| crystal | case | theory | distance between the central Si and the leaving P [Å] | absolute value of the imaginary frequency [cm^-1] | r(Si–F, forming) [Å] | forming bond–leaving group bond angle [°] |
|---|---|---|---|---|---|---|
| the first transition state in the aqueous cleavage of the Si-P bond of Si(OH)3-PH2 (a cluster model of phosphorus-doped silicon) by HF2⁻ | 3 further explicit waters, etchant at 1 mol/L, associative path; at this point: Si-F forms | B3LYP-D4/C-PCM | 2.256 | 123 | 2.207 | 80 |